First-principles data

Ga3AlP4 [P-43m], Bi on Al's site, an ordered alloy, with the pure elements as reservoirs | rev-vdW-DF2 with HSE06 band edges (remark: not checked against measurements) | formation energy for EF in the middle of the band gap: 3.48 eV | ground-state defect charge for EF − EV = Eg/2: 0.00 e
GaAl7N8 [Cm], Sc on Al's site, an ordered alloy, on the 2a site with 4 N neighbours at a mean 1.90 Å | r²SCAN | number of unpaired electrons in the +1 charge state: 1 | number of unpaired electrons in the 0 charge state: 0.0
interstitial-type O defect near the boundary of non-crystalline La2O3 on non-crystalline SiO2, 4.4 Å into the amorphous La2O3 from interface 1, bonded to 2 La + 1 Si at charge +2, bonded to 2 La + 1 Si at charge -2 | HSE (remark: one site in one model; includes a wider rearrangement of the stack; the defect moves or rebonds away from this site; its depth differs with its charge; this method missed its lab check) | Fermi level above the amorphous La2O3 VBM at which charge states 0 and -2 have equal formation energy: 1.77 eV | CTL (0/-2) depth below the a-La2O3 CBM: 2.95 eV | Fermi level above the amorphous SiO2 VBM at which charge states 0 and -2 have equal formation energy: 3.85 eV | CTL (0/-2) depth below the a-SiO2 CBM: 3.62 eV
alpha-quartz germanium dioxide [#152], Er on the Ge site | DD-RSH-CAM (remark: this charge state isn't settled) | nearest-neighbor Er-O distance (charge state +3): 1.98 angstrom | magnitude of the Er displacement from its lattice site for defect charge +3: 2.22 angstrom | nearest-neighbor Er-O distance (charge state +2): 2.03 angstrom | magnitude of the Er displacement from its lattice site for defect charge +2: 1.89 angstrom | nearest-neighbor Er-O distance (charge state 0): 2.04 angstrom | magnitude of the Er displacement from its lattice site for defect charge 0: 0.48 angstrom
Si0.5Ge0.5(100)-(2×1), with one H on each dimer atom, etch step F2(g) → F (on a further Si) + F (on its neighbour Si), with the surface's Si-Si and Ge-Si parted (the first reaction of F2 near the Ge-Si back bond of (*Si)2(*SiH)GeH), near the site: one Si atom starts bonded to Si at 2.36, Si at 2.36, Si at 2.39, Ge at 2.41 Å, 1.22 nm² cell | rev-vdW-DF2//r²SCAN+rVV10 (remark: not checked against measurements; its electronic state is in doubt; one random arrangement of the alloy) | ΔE_rxn (separated reactants → product): -5.14 eV
Mg_3 cluster on TiN(111) with NH at 100% of the next-layer N sites, unreacted with the surface | GGA-PBEsol (remark: the same calculation in r2SCAN+rVV10 missed its lab check; an idealized termination) | heaped or upright form energy, taken relative to the flat-lying form: 0.85 eV
gaseous Ru(NH2NH)Cl(CO)3 | ωB97X-D3(BJ) | dipole moment: 3.69 D
SiHCl3 on 4H-polytype SiC(0001) whose top Si atoms each carry one H, coverage 1.02 per nm², intact | rev-vdW-DF2//r²SCAN+rVV10 (remark: not checked against measurements) | Ead (negative values indicate attraction to the surface): -0.27 eV
the reaction Ti(CH3)Cl3* → TiCl3* + CH3* on Al-terminated Al3Ti(110) precovered with 7.1 CH3 per nm², 1.4 nm² cell | rev-vdW-DF2 (remark: the layer has a lower arrangement that the search missed; the saddle has no imaginary mode on a rigid slab; the program warned about an electronic state; the search may have missed a lower arrangement of the layer; the layer is metastable; a lower path may have been missed) | Ti-C bond length in the transition state (breaking bond): 3.34 angstrom | change in forward activation energy on including zero-point energy: 0.00 eV
single Na adatom on clean Si(100)-p(2×2) with buckled dimers | transition-state theory on rev-vdW-DF2 with r²SCAN+rVV10's prefactor (remark: the same calculation in r2SCAN+rVV10 missed its lab check on barriers; the search for paths was incomplete; probably depends on the cell's size; the prefactor is assumed, and may be tenfold off; only a scale, as the barrier is under 3 kT) | Γ_hop per path in the easiest direction at 400 °C: 6.2e+10 s⁻¹
N3Nb4 [#139], Ni diffusion by exchange with a vacancy, on Nb's site, paired with a vacancy of Nb, rich limits set by the pure elements or spontaneous vacancies, ignoring other compounds | optB86b-vdW on r²SCAN geometries (remark: the same calculation in r2SCAN missed its lab check; a lower path may be missing; diffusion in real samples may be far faster) | diffusion activation energy at the equilibrium vacancy concentration under Nb-rich conditions: 4.99 eV | diffusion activation energy at the equilibrium vacancy concentration under N-rich conditions: 2.98 eV
surface reaction Al(CH3CH(CH2)CH3)F2(ads) → AlF2(ads) + CH3CH(CH2)CH3(ads) on the Al termination of Ni2Al3(10-11) | rev-vdW-DF2 (remark: this method missed its lab check) | intrinsic activation energy of the surface step, from the adsorbed reactant: 0.65 eV | transition-state energy referenced to the vapor-phase reactant: -1.79 eV
AlAs (F-43m) with Cd on 3.12% of the Al sites (6.8×10²⁰ cm⁻³), periodic array of neutral dopants, at the undoped r2SCAN lattice, no spin-orbit coupling | HSE06 on r²SCAN geometries (remark: not checked against measurements) | free holes per dopant: 1 | calculated undoped band-gap energy Eg0: 2.086 eV
gas-phase dissociation TaCl4(OMe) → TaCl3(OMe) + Cl | CCSD(T)//ωB97X-D3(BJ) (remark: not checked against measurements) | bond dissociation energy (BDE) at 0 K: 3.92 eV
a-HfO2-coated MoS2 monolayer, Hf atom (bonded to 5 O at 1.90 to 2.12 Å; 2.2 Å from the defect's centre; 5.2 Å into the amorphous HfO2 from the interface) at an O vacancy (charge +2; 3.1 Å into the amorphous HfO2 from the interface) in a stack | PBEsol ΔSCF on HSE06+D3(BJ) geometries (remark: atoms' shifts narrowly missed their lab check; one small model of the interface; the frozen core made Hf's shifts 21% too large in test molecules) | hafnium 4f binding energy minus its average over the interior of the amorphous HfO2 lacking the defect: 0.61 eV | Hf 4f initial-state shift with respect to the average binding energy in the interior of the amorphous HfO2 without the defect: 0.61 eV | final-state shift ΔEFS(Hf 4f) vs. the mean line inside a-HfO2 without the defect: 0.00 eV
Al(CH3)3 adsorbed on Al/Rh-terminated RhAl(110) precovered with 7.9 CH3 per nm², 1.01 nm² cell | r²SCAN+rVV10//rev-vdW-DF2 (remark: the same calculation in rev-vdW-DF2 missed its lab check on clean surfaces; an adsorbed state may be short-lived) | adsorption energy, with more negative values meaning stronger binding: -0.63 eV
wurtzite ZnS containing 41.7 at.% magnesium relative to total cations, stress-free, one quasi-random Zn28Mg20S48 cell, uniform polarization reversal through the layered hexagonal structure | GGA-PBEsol | half the switched polarization along c: 60.4 μC/cm2
sapphire (alumina), F–N defect pair (F_O–N_O), charge +1, spin 1/2, about C1 symmetry | PBEsol on HSE06 geometries | net unpaired spin on all aluminum atoms combined: 0.04 electrons | net unpaired spin on all fluorine atoms combined: 0.00 electrons | net unpaired spin on all nitrogen atoms combined: 0.74 electrons | net unpaired spin on all oxygen atoms combined: 0.23 electrons
Sn on Ga's site with added H near the interface of amorphous HfO2 on amorphous InGaZnO4, 1.2 Å into the amorphous InGaZnO4 from interface 1 | HISS (remark: one site in one model; includes a wider rearrangement of the stack; an unsure charge correction; not checked against measurements) | energy change on passivation, atoms exchanged with H2 molecules, Fermi level at midgap of amorphous InGaZnO4 (negative if exothermic): -2.07 eV
3-atom Pd cluster on the bare RuAl(110) surface, lowest form found, unreacted with the surface | r²SCAN+rVV10 (remark: this method missed its lab check; the program warned about an electronic state; the slab's magnetism may be an artefact) | binding energy per atom relative to isolated adatoms (positive = bound): 0.08 eV | adatom detachment energy (one atom, final state an isolated adatom): 0.15 eV | average binding energy per atom of the supported cluster, free-atom reference (positive = bound): 4.38 eV
GaAs [F-43m], ordered alloy with Mn on 1 of 8 Ga sites, neutral Ga7MnAs8 cell of symmetry F-43m, in tension along [111], other stresses relaxed | r²SCAN | true tensile stress σ at ε = 1%: 1.15 GPa | true tensile stress σ at ε = 2.5%: 2.74 GPa | true tensile stress σ at ε = 5%: 5.30 GPa | true tensile stress σ at ε = 7.5%: 7.67 GPa | true tensile stress σ at ε = 10%: 9.81 GPa | true tensile stress σ at ε = 12.5%: 11.5 GPa
vapor-phase conversion of ZrHF3 and SiH4 into ZrH2F2 and SiH3F by exchange of ligands | ωB97X-D3(BJ) | length of the reacting Zr–F bond in the first reactant: 1.90 angstrom | Mayer bond order of the reacting Zr-F bond in the first reactant: 0.94 | Hirshfeld atomic charge on zirconium in reactant 1: 0.95 e | internuclear distance of the reacting Si–H bond in the second reactant: 1.48 angstrom | Mayer's bond order for the reacting silicon-hydrogen bond in the second-listed reactant: 0.96 | silicon partial charge in reactant 2 (Hirshfeld scheme): 0.29 e
2×2 adatom structure of clean Ge(111), reaction Si3H8(g) → SiH(SiH3)2* + H* (dissociative adsorption; SiH(SiH3)2 goes to the Ge rest atom and H to the Ge adatom) at an adatom and the nearest rest atom (bare Ge and bare Ge), 1.66 nm² cell | HSE06-D3(BJ)//r²SCAN+rVV10 (remark: r2SCAN+rVV10 missed its lab check on barriers) | surface reaction barrier from the adsorbed reactant, E_act: 0.72 eV | ETS relative to separated reactants: 0.02 eV | Ea,rev: 0.72 eV | max(Ej − Ei) over all states i and later states j of the reaction path: 0.72 eV
second transition state for Si–O bond cleavage by aqueous F⁻ in the SiO2 cluster model Si(OH)2F-OSi(OH)3, no further explicit waters, etchant at 1 mol/L, associative path; at this point: Si-O breaks and H transfer | B3LYP-D4/C-PCM | r(Si–O_leaving): 2.517 angstrom | imaginary frequency (absolute value): 145 1/cm
CH4 adsorbate on NiAl(100), Al-terminated | rev-vdW-DF2 | adsorption-induced change in zero-point energy: 0.02 eV | q_Bader(ads): -0.04 e | work-function difference between the surface with and without the adsorbate, one adsorbate per 1.0 nm²: -0.05 eV | highest adsorbate normal-mode frequency (harmonic approximation): 3054 1/cm
gas-phase dissociative electron attachment e⁻ + Zr(NHMe)(NMe2)3 → Zr(NMe2)3⁻ + NHMe | B2GP-PLYP-D3(BJ)//ωB97X-D3(BJ) (remark: not checked against measurements) | thermochemical threshold Eth(0 K): 3.83 eV
a single Au adatom on monolayer 1T-SnS2 | r²SCAN+rVV10 (remark: this method missed its lab check on barriers; may depend on the cell and k-mesh) | minimum activation energy for surface diffusion by hopping: 0.633 eV
GaF3(01-12) slab at its fivefold-coordinated site, ligand transfer F* + TiCl4 → Cl* + TiFCl3, which hands Cl to a top Ga atom (originally bonded to 5 F), 2.01 nm² cell | ωB97M-V//r²SCAN+rVV10 (remark: not checked against measurements) | energy of the most stable bound state found, relative to the separated reactants: -2.11 eV
HZO [#7], Sc–H defect pair (Sc_Hf–H_i), net spin 1 μB at charge -1 and 0 μB at charge -2 | HISS (remark: one charge is never the lowest (negative U); such values missed their lab check) | structural relaxation energy of the q = -1 state from the atomic positions of the q = -2 state: 2.44 eV
Y2Si2O7 (amorphous), reaction Si-O + NH3 → Si-NH2 + H-O of one molecule with one Si-O bond, at one 1.67 Å bond picked as typical, with the attacked Si bonded to 4 O, and the leaving O to 2 Si at an angle of 123° to the bond, in the product | r²SCAN+rVV10 (remark: a learned potential made the glass; other bonds change too) | atoms-in-molecules (AIM) charge on the Si undergoing attack: 3.19 e | AIM charge on the departing oxygen atom: -1.46 e | Bader charge of the nitrogen from the molecule: -1.70 e | net Bader charge on the transferring H: 0.63 e
decomposition of chemisorbed or physisorbed SiCl3I to surface-bound SiCl2I and Cl on Co/Si-terminated CoSi2(110) | rev-vdW-DF2 (remark: a lower path, on which other bonds change too, may exist) | Si-Cl bond length in the transition state (breaking bond): 2.42 angstrom | transition-state imaginary-mode wavenumber with immobile slab atoms, sign dropped: 182 1/cm | Bader charge on the adsorbate in the transition state (net): -0.48 e | change in forward activation energy on including zero-point energy: -0.05 eV
lead zirconate [#55], Au on the Pb site, on the 4h site with 8 O neighbours at a mean 2.73 Å | r²SCAN with HSE06 band edges (remark: this method missed its lab check on levels) | zero-phonon line (ZPL) for hole capture at q = -3: 2.18 eV | relaxation energy for hole capture in charge state -3: 0.92 eV | average phonon energy ⟨ħω⟩ for hole trapping at a defect of charge -3: 40 meV | classical nonradiative hole-trapping barrier (defect charge -3 before capture): 0.43 eV | PL FWHM (300 K, hole capture, initial charge -3): 0.56 eV